antipolar orthorhombic (Pbca) ZrO2 with uncompensated vacancies on 3.12% of the O sites, clamped to the polar phase's (001) plane at -2% biaxial strain, in its own lowest orientation, Zr32O62 cell; r²SCAN+rVV10; mean q_B(Zr): 2.61 e; mean q_B(O): -1.35 e
monoclinic ZrO2:(N,Cl) (P21/c, N on 1.56% and Cl on 1.56% of anion sites), unstrained Zr32O62NCl supercell; r²SCAN+rVV10; mean q_B(Zr): 2.67 e; mean q_B(O): -1.34 e; mean q_B(N): -1.67 e; mean q_B(Cl): -0.70 e